Simulation summary

Task: estimate the rVV10 result for NbS2IBr in P-1.
Answer: calculated bandgap 1.2 eV

Task: estimate the GAM result for zirconium germanate in Cmmm (biaxial ε_∥ = +1.5%, (001) plane).
Answer: wavenumber of the lowest-lying optical phonon at the Brillouin zone centre (negative if imaginary) 135.3 cm^-1, mean electronic dielectric constant ε_∞ 4.919 and static refractive index n(0) averaged over directions 2.218

Task: estimate the SevenNet-0 (machine-learned potential) result for CoIn2 intermetallic in I4/mcm.
Answer: elastic stiffness constant C44 17.21 GPa, Hill-averaged Poisson ratio 0.357, longitudinal acoustic velocity (polycrystalline average) 3.177 km s⁻¹, S-wave velocity of the polycrystalline material 1.499 km s⁻¹ and Debye characteristic temperature from elastic data 187.8 K

Task: estimate the HSE06 result for the scandium indium aluminum nitride Sc2InAlN4 in R3m (biaxial ε_∥ = +1.5%, (0001) plane).
Answer: calculated minimum direct band gap 2.892 eV

Q: What does MACE-MPA-0 (machine-learned potential) give for Hf2ZrRu3Fe3Si3 in Imm2?
A: The volume per atom is 14 Å^3/atom.

Task: estimate the r²SCAN result for SrHfPt2 intermetallic in P4/mmm (remark: without LO-TO splitting).
Answer: top zone-centre optical mode 156 cm^-1

Task: estimate the HSE06 result for Ba2Sr2CuPdO4Se2 in I-4m2.
Answer: calculated bandgap 0.0 eV

Q: What does HLE16 give for Sn2TiS3Se3 in P3m1?
A: The calculated minimum direct band gap is 0.438 eV.